First-principles data

Compound & Space group & Theory & Result \\
\hline
Y6As2Te3S & C2/m & r2SCAN+rVV10 & electrons per atom (filled shells, Y 4d) 2.1; electrons per atom (filled shells, As 4s) 1.5; band centre from the Fermi level (filled shells, As 4s) -11.51 eV; electrons per atom (filled shells, As 4p) 3.9; band centre from the Fermi level (filled shells, As 4p) -3.43 eV; electrons per atom (filled shells, Te 5s) 1.6 \\
triclinic C$_{16}$H$_{28}$O$_{2}$S$_{2}$Si$_{4}$ & P$\bar{1}$ & r2SCAN+rVV10 & electrons per atom (filled shells, H 1s) 0.7; band centre from the valence band top (filled shells, H 1s) -4.93 eV; electrons per atom (filled shells, Si 3p) 1.5; band centre from the valence band top (filled shells, Si 3p) -4.07 eV; electrons per atom (filled shells, C 2p) 3.3; band centre from the valence band top (filled shells, C 2p) -3.64 eV \\
triclinic Sn$_{2}$Au$_{4}$Ag$_{3}$ & P$\bar{1}$ & r2SCAN meta-GGA & plasma frequency 6.04 eV; rms Fermi velocity 10.7 ×10⁵ m/s; resistivity times mean free path 14.8 ×10⁻¹⁶ Ω m²; lowest plasma frequency 5.68 eV; highest plasma frequency 6.25 eV; resistivity times mean free path along best axis 13.8 ×10⁻¹⁶ Ω m² \\
orthorhombic Hg$_{2}$Zn$_{2}$O$_{2}$(SeO$_{4}$)$_{2}$·H$_{2}$O & Pbcm & r2SCAN meta-GGA & electron density of states mass 0.38 m_e; effective density of conduction states at 300 K 5.8e+18 per cm³; distance to the next conduction band 0.62 eV; hole mass 5.0 m_e; hole density of states mass 6.0 m_e; effective density of valence states at 300 K 3.7e+20 per cm³ \\
rhombohedral HfCaAsP & R3m & r2SCAN meta-GGA & unscreened plasma energy of free electrons 2.08 eV; least unscreened plasma energy over polarisations 1.71 eV; lowest plasmon 17.25 eV; sunlight absorbed by an opaque piece 58 %; daylight through a 10 nm film 36 %; width of hyperbolic range 0.00 eV \\
monoclinic Au$_{2}$AgF$_{8}$ & P2$_{1}$/c & HSE06 hybrid DFT & sizes of the largest moments within atomic spheres (Ag) 0.63 μB \\
MnRh5Zn2 & I4/mmm & r2SCAN meta-GGA & mean Bader charge (Mn) 0.92 e; mean Bader charge (Rh) -0.35 e; mean Bader charge (Zn) 0.41 e \\
tetragonal Ag$_{6}$SrP$_{2}$ & P4/mmm & r2SCAN meta-GGA & mean Bader basin volume (Sr) 17.8 Å³; mean Bader basin volume (Ag) 18.1 Å³; mean Bader basin volume (P) 21.1 Å³ \\
Eu2Ni12P7 & P-6 & r2SCAN meta-GGA & log moment slope with log volume 0.01; hydrostatic bulk modulus 166 GPa \\
SrY2Al9 & R-3m & r2SCAN meta-GGA & interband ε2 (0.5 eV) 122; interband ε2 (0.75 eV) 76; interband ε2 (1 eV) 53; interband ε2 (1.25 eV) 46; interband ε2 (1.5 eV) 40; interband ε2 (2 eV) 25 \\
La3ScSn12 & P4/mmm & r2SCAN meta-GGA & states at Fermi level with spin-orbit coupling 0.64 per eV per atom \\
rhombohedral CoFe$_{3}$Y$_{2}$ & R$\bar{3}$m & r2SCAN meta-GGA & resistivity times mean free path along worst axis 28.4 ×10⁻¹⁶ Ω m²; spin polarisation of current 51 % \\
orthorhombic Ag$_{2}$CaGeSe$_{4}$ & I222 & r2SCAN+rVV10 & electrons per atom (filled shells, Ag 4d) 9.8; band centre from the valence band top (filled shells, Ag 4d) -4.68 eV; electrons per atom (filled shells, Ge 4s) 1.3; band centre from the valence band top (filled shells, Ge 4s) -11.08 eV; electrons per atom (filled shells, Ge 4p) 2.3; electrons per atom (filled shells, Se 4p) 4.8 \\
monoclinic SrMn(SeO$_{3}$)$_{2}$ & P2$_{1}$/c, No. 14 & r2SCAN + SOC & magnetic anisotropy constant 0.065 MJ/m³; magnetic anisotropy energy 0.065 meV per magnetic atom \\
AgCu3F7 & C2/m & r2SCAN+U & electrons per atom (filled shells, Ag 4d) 9.9; band centre from the valence band top (filled shells, Ag 4d) -0.72 eV; electrons per atom (filled shells, Cu 3d) 9.1; band centre from the valence band top (filled shells, Cu 3d) -4.06 eV; electrons per atom (filled shells, F 2p) 5.7; band centre from the valence band top (filled shells, F 2p) -4.18 eV \\
orthorhombic Cr2Mo3O12 & Pbcn & r2SCAN+U & electrons per atom (filled shells, Cr 3d) 4.0; band centre from the valence band top (filled shells, Cr 3d) -2.14 eV; electrons per atom (filled shells, Mo 4d) 3.4; band centre from the valence band top (filled shells, Mo 4d) -4.57 eV; electrons per atom (filled shells, O 2p) 4.8; band centre from the valence band top (filled shells, O 2p) -3.01 eV \\